Relaxed structures from a DFT study of GaMe3 adsorbed on bare Ni(100)

They can include metastable forms and reference structures, such as a clean host or a free molecule. Learned potentials proposed many of the starting structures, and made any amorphous part.

A slab (C3GaH9Ni64, net moment 48.2 μB), relaxed in r2SCAN+rVV10 with the first 32 atoms held:
77
Lattice="9.8011 0 0 0 9.8011 0 0 0 26" pbc="T T F"
Ni 1.225 1.225 5
Ni 3.675 1.225 5
Ni 6.126 1.225 5
Ni 8.576 1.225 5
Ni 1.225 3.675 5
Ni 3.675 3.675 5
Ni 6.126 3.675 5
Ni 8.576 3.675 5
Ni 1.225 6.126 5
Ni 3.675 6.126 5
Ni 6.126 6.126 5
Ni 8.576 6.126 5
Ni 1.225 8.576 5
Ni 3.675 8.576 5
Ni 6.126 8.576 5
Ni 8.576 8.576 5
Ni 0 0 6.733
Ni 2.45 0 6.733
Ni 4.901 0 6.733
Ni 7.351 0 6.733
Ni 0 2.45 6.733
Ni 2.45 2.45 6.733
Ni 4.901 2.45 6.733
Ni 7.351 2.45 6.733
Ni 0 4.901 6.733
Ni 2.45 4.901 6.733
Ni 4.901 4.901 6.733
Ni 7.351 4.901 6.733
Ni 0 7.351 6.733
Ni 2.45 7.351 6.733
Ni 4.901 7.351 6.733
Ni 7.351 7.351 6.733
Ni 1.225 1.225 8.476
Ni 3.672 1.213 8.486
Ni 6.129 1.224 8.48
Ni 8.586 1.238 8.481
Ni 1.213 3.672 8.486
Ni 3.656 3.656 8.467
Ni 6.149 3.688 8.506
Ni 8.559 3.695 8.527
Ni 1.224 6.129 8.48
Ni 3.688 6.149 8.506
Ni 6.132 6.131 8.525
Ni 8.562 6.115 8.518
Ni 1.238 8.585 8.481
Ni 3.695 8.559 8.527
Ni 6.115 8.562 8.518
Ni 8.575 8.575 8.491
Ni 7.366 0.02 10.147
Ni 4.899 2.448 10.146
Ni 2.448 4.899 10.146
Ni 4.854 4.854 10.093
Ni 0.019 7.365 10.148
Ni 0.005 0.005 10.159
Ni 2.446 0.003 10.158
Ni 4.904 0.032 10.156
Ni 0.003 2.447 10.158
Ni 2.449 2.449 10.156
Ni 7.344 2.429 10.163
Ni 0.031 4.904 10.155
Ni 2.43 7.345 10.164
Ni 7.39 7.389 10.16
Ni 7.297 4.908 10.388
Ni 4.907 7.296 10.388
H 8.51 4.751 11.937
H 4.742 8.519 11.946
Ga 5.686 5.69 12.16
C 7.705 5.268 12.515
C 5.293 7.723 12.503
H 6.233 8.18 12.817
H 8.154 6.2 12.863
H 4.765 3.553 13.26
H 3.527 4.822 13.263
C 4.589 4.619 13.409
H 7.53 4.587 13.352
H 4.646 7.544 13.366
H 4.861 4.881 14.437

A slab (C3GaH9Ni64, net moment 47.6 μB), relaxed in r2SCAN+rVV10 with the first 32 atoms held:
77
Lattice="9.8011 0 0 0 9.8011 0 0 0 26" pbc="T T F"
Ni 1.225 1.225 5
Ni 3.675 1.225 5
Ni 6.126 1.225 5
Ni 8.576 1.225 5
Ni 1.225 3.675 5
Ni 3.675 3.675 5
Ni 6.126 3.675 5
Ni 8.576 3.675 5
Ni 1.225 6.126 5
Ni 3.675 6.126 5
Ni 6.126 6.126 5
Ni 8.576 6.126 5
Ni 1.225 8.576 5
Ni 3.675 8.576 5
Ni 6.126 8.576 5
Ni 8.576 8.576 5
Ni 0 0 6.733
Ni 2.45 0 6.733
Ni 4.901 0 6.733
Ni 7.351 0 6.733
Ni 0 2.45 6.733
Ni 2.45 2.45 6.733
Ni 4.901 2.45 6.733
Ni 7.351 2.45 6.733
Ni 0 4.901 6.733
Ni 2.45 4.901 6.733
Ni 4.901 4.901 6.733
Ni 7.351 4.901 6.733
Ni 0 7.351 6.733
Ni 2.45 7.351 6.733
Ni 4.901 7.351 6.733
Ni 7.351 7.351 6.733
Ni 1.225 1.223 8.489
Ni 3.662 1.215 8.506
Ni 6.116 1.224 8.478
Ni 8.563 1.23 8.468
Ni 1.223 3.689 8.513
Ni 3.655 3.686 8.502
Ni 6.129 3.665 8.48
Ni 8.578 3.681 8.498
Ni 1.246 6.136 8.525
Ni 3.653 6.13 8.509
Ni 6.138 6.122 8.476
Ni 8.601 6.109 8.507
Ni 1.239 8.579 8.508
Ni 3.671 8.578 8.504
Ni 6.132 8.577 8.474
Ni 8.576 8.567 8.478
Ni 9.756 0.007 10.137
Ni 9.783 2.414 10.129
Ni 4.914 4.88 10.143
Ni 4.944 7.342 10.147
Ni 9.789 7.369 10.141
Ni 2.452 2.44 10.158
Ni 4.897 2.446 10.152
Ni 7.34 2.445 10.153
Ni 7.346 4.901 10.163
Ni 7.359 7.351 10.155
Ni 4.925 9.799 10.151
Ni 7.342 9.797 10.158
Ni 2.45 0.032 10.275
Ni 2.426 4.921 10.343
Ni 9.789 4.907 10.265
Ni 2.495 7.409 10.339
H 0.107 4.515 11.945
C 1.245 4.693 11.943
Ga 3.901 6.053 11.892
C 2.254 8.578 11.943
H 2.012 9.704 11.949
H 1.593 3.773 12.429
H 1.35 8.179 12.422
H 1.349 5.523 12.647
H 3.09 8.511 12.643
C 3.954 6.105 13.847
H 4.112 5.094 14.226
H 4.781 6.736 14.174
H 3.023 6.497 14.256

A slab (C3GaH9Ni64, net moment 47.6 μB), relaxed in r2SCAN+rVV10 with the first 32 atoms held:
77
Lattice="9.8011 0 0 0 9.8011 0 0 0 26" pbc="T T F"
Ni 1.225 1.225 5
Ni 3.675 1.225 5
Ni 6.126 1.225 5
Ni 8.576 1.225 5
Ni 1.225 3.675 5
Ni 3.675 3.675 5
Ni 6.126 3.675 5
Ni 8.576 3.675 5
Ni 1.225 6.126 5
Ni 3.675 6.126 5
Ni 6.126 6.126 5
Ni 8.576 6.126 5
Ni 1.225 8.576 5
Ni 3.675 8.576 5
Ni 6.126 8.576 5
Ni 8.576 8.576 5
Ni 0 0 6.733
Ni 2.45 0 6.733
Ni 4.901 0 6.733
Ni 7.351 0 6.733
Ni 0 2.45 6.733
Ni 2.45 2.45 6.733
Ni 4.901 2.45 6.733
Ni 7.351 2.45 6.733
Ni 0 4.901 6.733
Ni 2.45 4.901 6.733
Ni 4.901 4.901 6.733
Ni 7.351 4.901 6.733
Ni 0 7.351 6.733
Ni 2.45 7.351 6.733
Ni 4.901 7.351 6.733
Ni 7.351 7.351 6.733
Ni 1.233 1.224 8.475
Ni 3.691 1.235 8.502
Ni 6.123 1.229 8.492
Ni 8.572 1.221 8.468
Ni 1.232 3.682 8.472
Ni 3.691 3.678 8.502
Ni 6.125 3.668 8.507
Ni 8.575 3.683 8.475
Ni 1.227 6.142 8.503
Ni 3.671 6.121 8.511
Ni 6.112 6.104 8.504
Ni 8.586 6.142 8.503
Ni 1.218 8.576 8.508
Ni 3.653 8.562 8.504
Ni 6.123 8.573 8.486
Ni 8.58 8.574 8.492
Ni 2.459 0.035 10.148
Ni 9.786 0.051 10.141
Ni 7.402 2.434 10.14
Ni 2.426 2.461 10.15
Ni 0.011 4.876 10.149
Ni 7.386 4.909 10.147
Ni 7.343 9.794 10.141
Ni 0.014 2.464 10.155
Ni 2.447 4.897 10.17
Ni 7.335 7.349 10.157
Ni 4.901 7.352 10.168
Ni 4.899 9.785 10.157
Ni 4.895 2.413 10.262
Ni 4.909 4.852 10.33
Ni 9.763 7.345 10.264
Ni 2.402 7.358 10.332
H 5.358 2.51 11.913
C 5.16 3.65 11.922
Ga 3.781 6.23 11.908
C 1.198 7.601 11.924
H 0.06 7.803 11.916
H 6.085 4.005 12.393
H 1.556 8.523 12.399
H 4.343 3.733 12.643
H 1.278 6.78 12.641
C 3.713 6.157 13.863
H 2.983 5.417 14.198
H 4.694 5.885 14.252
H 3.431 7.133 14.256

A slab (C3GaH9Ni64, net moment 47.7 μB), relaxed in r2SCAN+rVV10 with the first 32 atoms held:
77
Lattice="9.8011 0 0 0 9.8011 0 0 0 26" pbc="T T F"
Ni 1.225 1.225 5
Ni 3.675 1.225 5
Ni 6.126 1.225 5
Ni 8.576 1.225 5
Ni 1.225 3.675 5
Ni 3.675 3.675 5
Ni 6.126 3.675 5
Ni 8.576 3.675 5
Ni 1.225 6.126 5
Ni 3.675 6.126 5
Ni 6.126 6.126 5
Ni 8.576 6.126 5
Ni 1.225 8.576 5
Ni 3.675 8.576 5
Ni 6.126 8.576 5
Ni 8.576 8.576 5
Ni 0 0 6.733
Ni 2.45 0 6.733
Ni 4.901 0 6.733
Ni 7.351 0 6.733
Ni 0 2.45 6.733
Ni 2.45 2.45 6.733
Ni 4.901 2.45 6.733
Ni 7.351 2.45 6.733
Ni 0 4.901 6.733
Ni 2.45 4.901 6.733
Ni 4.901 4.901 6.733
Ni 7.351 4.901 6.733
Ni 0 7.351 6.733
Ni 2.45 7.351 6.733
Ni 4.901 7.351 6.733
Ni 7.351 7.351 6.733
Ni 1.25 1.216 8.465
Ni 3.697 1.226 8.484
Ni 6.15 1.248 8.522
Ni 8.583 1.222 8.478
Ni 1.228 3.677 8.485
Ni 3.669 3.671 8.478
Ni 6.129 3.683 8.488
Ni 8.577 3.668 8.483
Ni 1.178 6.114 8.537
Ni 3.651 6.13 8.482
Ni 6.139 6.135 8.5
Ni 8.559 6.128 8.507
Ni 1.221 8.557 8.498
Ni 3.669 8.587 8.488
Ni 6.14 8.576 8.506
Ni 8.572 8.566 8.509
Ni 0.017 0.015 10.129
Ni 0.078 2.386 10.126
Ni 4.858 4.903 10.142
Ni 4.878 7.369 10.148
Ni 2.458 0.001 10.154
Ni 4.906 0.008 10.16
Ni 7.353 0.035 10.167
Ni 2.48 2.449 10.153
Ni 4.905 2.464 10.162
Ni 2.426 4.896 10.166
Ni 9.765 4.855 10.234
Ni 2.442 7.344 10.166
Ni 7.381 2.468 10.253
Ni 7.297 4.903 10.263
Ni 9.797 7.34 10.268
Ni 7.356 7.356 10.341
C 8.243 3.956 11.729
H 8.137 2.838 11.9
H 9.361 4.082 11.884
Ga 5.872 6.158 11.887
C 8.544 7.588 11.938
H 9.68 7.78 11.94
H 8.188 8.504 12.425
H 7.818 4.376 12.647
H 8.443 6.755 12.637
C 5.835 6.015 13.839
H 5.783 4.966 14.135
H 4.943 6.525 14.203
H 6.713 6.474 14.295

A slab (C3GaH9Ni64, net moment 38.6 μB), relaxed in rev-vdW-DF2 with the first 32 atoms held:
77
Lattice="9.8913 0 0 0 9.8913 0 0 0 26.2392" pbc="T T F"
Ni 1.236 1.236 5.046
Ni 3.709 1.236 5.046
Ni 6.182 1.236 5.046
Ni 8.655 1.236 5.046
Ni 1.236 3.709 5.046
Ni 3.709 3.709 5.046
Ni 6.182 3.709 5.046
Ni 8.655 3.709 5.046
Ni 1.236 6.182 5.046
Ni 3.709 6.182 5.046
Ni 6.182 6.182 5.046
Ni 8.655 6.182 5.046
Ni 1.236 8.655 5.046
Ni 3.709 8.655 5.046
Ni 6.182 8.655 5.046
Ni 8.655 8.655 5.046
Ni 0 0 6.795
Ni 2.473 0 6.795
Ni 4.946 0 6.795
Ni 7.419 0 6.795
Ni 0 2.473 6.795
Ni 2.473 2.473 6.795
Ni 4.946 2.473 6.795
Ni 7.419 2.473 6.795
Ni 0 4.946 6.795
Ni 2.473 4.946 6.795
Ni 4.946 4.946 6.795
Ni 7.419 4.946 6.795
Ni 0 7.419 6.795
Ni 2.473 7.419 6.795
Ni 4.946 7.419 6.795
Ni 7.419 7.419 6.795
Ni 1.239 1.239 8.541
Ni 8.647 1.233 8.545
Ni 3.712 3.712 8.548
Ni 1.233 8.647 8.545
Ni 8.647 8.647 8.543
Ni 3.715 1.235 8.56
Ni 6.167 1.227 8.566
Ni 1.235 3.715 8.56
Ni 6.206 3.722 8.572
Ni 8.661 3.712 8.568
Ni 1.227 6.167 8.566
Ni 3.722 6.206 8.572
Ni 6.188 6.187 8.584
Ni 8.653 6.166 8.575
Ni 3.712 8.661 8.568
Ni 6.166 8.653 8.575
Ni 2.428 0.012 10.225
Ni 0.012 2.428 10.225
Ni 7.413 2.441 10.238
Ni 2.479 2.479 10.244
Ni 4.944 2.5 10.245
Ni 2.5 4.943 10.246
Ni 4.945 4.945 10.244
Ni 2.441 7.412 10.239
Ni 9.884 7.444 10.24
Ni 7.444 9.884 10.24
Ni 9.883 9.883 10.239
Ni 4.941 0.039 10.342
Ni 0.04 4.941 10.341
Ni 7.422 7.422 10.268
Ni 7.491 4.924 10.424
Ni 4.924 7.491 10.424
C 8.738 4.777 12.027
Ga 6.072 6.071 11.988
C 4.776 8.738 12.027
H 4.537 9.87 12.049
H 9.872 4.543 12.05
H 8.326 3.886 12.53
H 3.887 8.323 12.53
H 8.649 5.653 12.685
H 5.653 8.651 12.684
C 6.111 6.108 13.963
H 6.389 5.115 14.339
H 5.115 6.375 14.34
H 6.843 6.848 14.318

A slab (C3GaH9Ni64, net moment 39.2 μB), relaxed in vdW-DF2 with the first 32 atoms held:
77
Lattice="10.2343 0 0 0 10.2343 0 0 0 27.1492" pbc="T T F"
Ni 1.279 1.279 5.221
Ni 3.837 1.279 5.221
Ni 6.397 1.279 5.221
Ni 8.955 1.279 5.221
Ni 1.279 3.837 5.221
Ni 3.837 3.837 5.221
Ni 6.397 3.837 5.221
Ni 8.955 3.837 5.221
Ni 1.279 6.397 5.221
Ni 3.837 6.397 5.221
Ni 6.397 6.397 5.221
Ni 8.955 6.397 5.221
Ni 1.279 8.955 5.221
Ni 3.837 8.955 5.221
Ni 6.397 8.955 5.221
Ni 8.955 8.955 5.221
Ni 0 0 7.031
Ni 2.558 0 7.031
Ni 5.118 0 7.031
Ni 7.676 0 7.031
Ni 0 2.558 7.031
Ni 2.558 2.558 7.031
Ni 5.118 2.558 7.031
Ni 7.676 2.558 7.031
Ni 0 5.118 7.031
Ni 2.558 5.118 7.031
Ni 5.118 5.118 7.031
Ni 7.676 5.118 7.031
Ni 0 7.676 7.031
Ni 2.558 7.676 7.031
Ni 5.118 7.676 7.031
Ni 7.676 7.676 7.031
Ni 6.397 3.838 8.844
Ni 1.278 8.957 8.848
Ni 8.958 8.954 8.847
Ni 1.283 1.288 8.853
Ni 3.86 1.272 8.886
Ni 6.385 1.267 8.877
Ni 8.957 1.286 8.85
Ni 1.278 3.839 8.86
Ni 3.839 3.838 8.86
Ni 8.954 3.839 8.863
Ni 1.279 6.393 8.855
Ni 3.848 6.412 8.87
Ni 6.383 6.407 8.872
Ni 8.945 6.385 8.863
Ni 3.846 8.957 8.873
Ni 6.388 8.955 8.871
Ni 0.002 -0.001 10.598
Ni 2.526 0.015 10.585
Ni 7.716 0.018 10.583
Ni 2.555 2.562 10.6
Ni 5.138 2.586 10.633
Ni 7.679 2.556 10.626
Ni 10.23 2.558 10.609
Ni 0.009 5.119 10.602
Ni 2.565 5.118 10.602
Ni 5.107 5.126 10.62
Ni 7.653 5.096 10.632
Ni 2.533 7.671 10.586
Ni 7.699 7.681 10.576
Ni 10.231 7.675 10.597
Ni 5.114 7.691 10.742
Ni 5.12 10.215 10.7
C 5.144 8.71 12.494
Ga 6.387 3.866 12.597
H 5.146 9.81 12.652
H 4.248 8.333 12.992
H 6.048 8.333 12.976
H 8.14 5.842 13.25
H 4.537 2.042 13.352
C 5.335 2.603 13.832
C 7.452 5.18 13.772
H 6.059 1.909 14.266
H 6.708 5.776 14.306
H 8.009 4.566 14.485
H 4.915 3.232 14.621

A slab (C3GaH9Ni64, net moment 38.5 μB), relaxed in rev-vdW-DF2 with the first 32 atoms held:
77
Lattice="9.8913 0 0 0 9.8913 0 0 0 26.2392" pbc="T T F"
Ni 1.236 1.236 5.046
Ni 3.709 1.236 5.046
Ni 6.182 1.236 5.046
Ni 8.655 1.236 5.046
Ni 1.236 3.709 5.046
Ni 3.709 3.709 5.046
Ni 6.182 3.709 5.046
Ni 8.655 3.709 5.046
Ni 1.236 6.182 5.046
Ni 3.709 6.182 5.046
Ni 6.182 6.182 5.046
Ni 8.655 6.182 5.046
Ni 1.236 8.655 5.046
Ni 3.709 8.655 5.046
Ni 6.182 8.655 5.046
Ni 8.655 8.655 5.046
Ni 0 0 6.795
Ni 2.473 0 6.795
Ni 4.946 0 6.795
Ni 7.419 0 6.795
Ni 0 2.473 6.795
Ni 2.473 2.473 6.795
Ni 4.946 2.473 6.795
Ni 7.419 2.473 6.795
Ni 0 4.946 6.795
Ni 2.473 4.946 6.795
Ni 4.946 4.946 6.795
Ni 7.419 4.946 6.795
Ni 0 7.419 6.795
Ni 2.473 7.419 6.795
Ni 4.946 7.419 6.795
Ni 7.419 7.419 6.795
Ni 8.643 1.241 8.543
Ni 6.186 3.699 8.548
Ni 6.192 6.178 8.544
Ni 8.653 8.647 8.545
Ni 6.188 8.657 8.545
Ni 1.242 1.232 8.553
Ni 3.697 1.226 8.569
Ni 6.173 1.236 8.557
Ni 1.234 3.725 8.57
Ni 3.688 3.719 8.568
Ni 8.659 3.718 8.565
Ni 1.254 6.19 8.596
Ni 3.681 6.186 8.584
Ni 8.677 6.166 8.568
Ni 1.252 8.655 8.566
Ni 3.702 8.656 8.573
Ni 9.85 0.009 10.218
Ni 9.88 2.438 10.224
Ni 2.471 2.475 10.237
Ni 4.94 2.47 10.249
Ni 4.958 4.918 10.224
Ni 7.408 4.944 10.248
Ni 4.993 7.414 10.239
Ni 7.43 7.417 10.248
Ni 9.88 7.443 10.23
Ni 4.969 9.89 10.243
Ni 7.413 9.887 10.247
Ni 2.466 0.031 10.348
Ni 7.412 2.473 10.251
Ni 9.879 4.946 10.348
Ni 2.431 4.963 10.433
Ni 2.513 7.493 10.431
C 1.196 4.832 12.034
Ga 3.968 6.11 11.982
C 2.316 8.703 12.035
H 0.066 4.595 12.074
H 2.061 9.827 12.072
H 1.62 3.951 12.546
H 1.425 8.263 12.518
H 1.296 5.719 12.676
H 3.187 8.615 12.701
C 3.997 6.136 13.957
H 4.242 5.127 14.318
H 4.768 6.839 14.301
H 3.021 6.439 14.357

A slab (C3GaH9Ni64, net moment 38.5 μB), relaxed in vdW-DF2 with the first 32 atoms held:
77
Lattice="10.2343 0 0 0 10.2343 0 0 0 27.1492" pbc="T T F"
Ni 1.279 1.279 5.221
Ni 3.837 1.279 5.221
Ni 6.397 1.279 5.221
Ni 8.955 1.279 5.221
Ni 1.279 3.837 5.221
Ni 3.837 3.837 5.221
Ni 6.397 3.837 5.221
Ni 8.955 3.837 5.221
Ni 1.279 6.397 5.221
Ni 3.837 6.397 5.221
Ni 6.397 6.397 5.221
Ni 8.955 6.397 5.221
Ni 1.279 8.955 5.221
Ni 3.837 8.955 5.221
Ni 6.397 8.955 5.221
Ni 8.955 8.955 5.221
Ni 0 0 7.031
Ni 2.558 0 7.031
Ni 5.118 0 7.031
Ni 7.676 0 7.031
Ni 0 2.558 7.031
Ni 2.558 2.558 7.031
Ni 5.118 2.558 7.031
Ni 7.676 2.558 7.031
Ni 0 5.118 7.031
Ni 2.558 5.118 7.031
Ni 5.118 5.118 7.031
Ni 7.676 5.118 7.031
Ni 0 7.676 7.031
Ni 2.558 7.676 7.031
Ni 5.118 7.676 7.031
Ni 7.676 7.676 7.031
Ni 1.288 1.273 8.848
Ni 6.386 1.279 8.85
Ni 8.94 1.286 8.834
Ni 6.4 3.828 8.843
Ni 6.406 6.391 8.836
Ni 8.95 8.945 8.835
Ni 6.401 8.955 8.839
Ni 3.823 1.267 8.867
Ni 8.964 3.849 8.865
Ni 1.279 3.863 8.874
Ni 3.811 3.855 8.868
Ni 1.305 6.408 8.908
Ni 3.798 6.402 8.895
Ni 8.984 6.375 8.867
Ni 1.301 8.954 8.868
Ni 3.829 8.953 8.875
Ni 5.147 0 10.585
Ni 10.182 0.01 10.555
Ni 10.221 2.515 10.562
Ni 2.559 2.563 10.578
Ni 5.111 2.556 10.591
Ni 7.668 2.559 10.596
Ni 5.133 5.081 10.575
Ni 7.667 5.115 10.592
Ni 5.173 7.668 10.595
Ni 7.688 7.673 10.59
Ni 10.216 7.707 10.568
Ni 7.668 10.229 10.592
Ni 2.554 0.043 10.7
Ni 10.223 5.12 10.704
Ni 2.615 7.785 10.842
Ni 2.5 5.148 10.855
Ga 4.198 6.301 12.398
C 1.243 5.013 12.52
C 2.409 9.002 12.518
H 0.146 4.783 12.565
H 2.142 10.088 12.561
H 1.708 4.156 13.014
H 1.555 8.504 12.986
H 1.372 5.914 13.119
H 3.299 8.899 13.138
C 4.184 6.34 14.418
H 4.343 5.326 14.786
H 3.226 6.716 14.777
H 4.989 6.987 14.768

A slab (Ni64, net moment 40.8 μB), relaxed in rev-vdW-DF2 with the first 32 atoms held:
64
Lattice="9.8913 0 0 0 9.8913 0 0 0 26.2392" pbc="T T F"
Ni 1.236 1.236 5.046
Ni 3.709 1.236 5.046
Ni 6.182 1.236 5.046
Ni 8.655 1.236 5.046
Ni 1.236 3.709 5.046
Ni 3.709 3.709 5.046
Ni 6.182 3.709 5.046
Ni 8.655 3.709 5.046
Ni 1.236 6.182 5.046
Ni 3.709 6.182 5.046
Ni 6.182 6.182 5.046
Ni 8.655 6.182 5.046
Ni 1.236 8.655 5.046
Ni 3.709 8.655 5.046
Ni 6.182 8.655 5.046
Ni 8.655 8.655 5.046
Ni 0 0 6.795
Ni 2.473 0 6.795
Ni 4.946 0 6.795
Ni 7.419 0 6.795
Ni 0 2.473 6.795
Ni 2.473 2.473 6.795
Ni 4.946 2.473 6.795
Ni 7.419 2.473 6.795
Ni 0 4.946 6.795
Ni 2.473 4.946 6.795
Ni 4.946 4.946 6.795
Ni 7.419 4.946 6.795
Ni 0 7.419 6.795
Ni 2.473 7.419 6.795
Ni 4.946 7.419 6.795
Ni 7.419 7.419 6.795
Ni 1.237 1.236 8.568
Ni 3.709 1.237 8.567
Ni 6.182 1.237 8.567
Ni 8.655 1.236 8.567
Ni 1.237 3.709 8.567
Ni 3.71 3.709 8.566
Ni 6.183 3.709 8.566
Ni 8.655 3.709 8.567
Ni 1.237 6.182 8.567
Ni 3.709 6.182 8.566
Ni 6.183 6.182 8.566
Ni 8.655 6.182 8.566
Ni 1.236 8.655 8.567
Ni 3.709 8.655 8.567
Ni 6.182 8.655 8.567
Ni 8.655 8.655 8.567
Ni 0 0 10.262
Ni 2.472 0 10.262
Ni 4.945 0.001 10.26
Ni 7.419 0 10.261
Ni 0.001 2.472 10.262
Ni 2.473 2.473 10.261
Ni 4.946 2.473 10.26
Ni 7.419 2.472 10.261
Ni 0.002 4.945 10.259
Ni 2.474 4.946 10.26
Ni 4.945 4.945 10.259
Ni 7.417 4.946 10.258
Ni 0 7.419 10.261
Ni 2.472 7.419 10.261
Ni 4.946 7.416 10.258
Ni 7.42 7.42 10.26
